Simulation summary

Compound; Space group; System; Functional; Remark; Result
In5NP3As; #44; -; PET-OMat-S (machine-learned potential); -; elastic Debye temperature 286.7 K
BiPb2AlO6; #225; -; DFT-LDA; doubtful: it includes the strain energy of another functional's geometry; energy of formation -1.7 eV/atom
MoWN2; #156; at 4 GPa; GGA-PBEsol; -; "lattice constant a 2.823 Å; lattice constant c 11.38 Å; density 13.02 g/cm³; mean distance to the nearest neighbour 2.139 Å; shortest distance from W to its first shell of neighbours 2.114 Å; longest distance from W to its first shell of neighbours 2.220 Å"
wurtzite aluminum antimonide; -; +1.5% biaxial strain in the (0001) plane, other dimensions held; MACE-MPA-0+D3(BJ) (machine-learned potential); -; "energy relative to the unstrained cell 5.473 meV/atom; mean in-plane stress, positive in tension 1.941 GPa"
defect chalcopyrite zinc thiogallate; -; +1% uniaxial strain along [100]; GGA-PBEsol; -; mean electron mass 0.22 m_e
In3ScY2N6; #5; +1.6% uniaxial strain along [001]; PET-MAD-S 1.6 (machine-learned potential); -; volume 13 Å³/atom
Na6Cl5I; #65; -; PET-OMat-S (machine-learned potential); -; energy of formation -1.8 eV/atom
InGa2BN4; Cm; at 20 GPa; GW (G₀W₀@PBE); -; calculated band gap 2.4 eV